Simulation summary

Crystal  Space group  Functional  Effective mass of electrons [m0]
LiLuCl4  I41/a  mBEEF  2.21